1. gas-phase dissociation MgCp2(NH3)⁺ → MgCp2⁺ + NH3: ωB97M-V//ωB97X-D3(BJ) (remark: not checked against measurements) E_diss at 0 K 1.21 eV